DFT results

| Crystal | Space group | Case | Method | Remark | ΔE_sub [eV] |
|---|---|---|---|---|---|
| pyrite-type lead dioxide | - | Sb-for-Pb substitution, sublattice concentration 1/8 | DFT-LDA | doubtful: the pseudopotential, basis or grid may have caused an error | -1.41 |
| tetragonal Mg-Ti-Pd-In compound MgTiPdIn | P4mm | Cd-for-In substitution, sublattice concentration 1/8 | r2SCAN meta-GGA | - | 0.18 |
| Sn3Ge4Si5 | Pm | C substituting for Ge (next to 2 Ge and 2 Si), 1 in 8 | DFT-LDA | doubtful: it includes the strain energy of another functional's geometry | 2.94 |
| VPd5As | P4/mmm | Zn substituting for Pd (11-fold site), 1 in 20 | DFT (PBEsol) | - | 0.74 |
| LiCl2 | P-1 | Mg substituting for Li, 1 in 8 | r2SCAN meta-GGA | doubtful: it includes the strain energy of another functional's geometry | -1.09 |
| hexagonal Pt-In compound Pt3In2 | P63/mmc | Mg-for-In substitution (site 1 of 3), sublattice concentration 1/16 | r2SCAN meta-GGA | - | -0.32 |
| cubic Nb-Mn-Rh compound Nb6MnRh | Pm-3 | Ir-for-Rh substitution, sublattice concentration 1/4 | r²SCAN+SOC | - | -0.78 |
| rhombohedral In6PAs5 | R3 | O-for-As substitution (site 2 of 3), sublattice concentration 1/20 | MACE-MPA-0 (machine-learned potential) | - | -0.97 |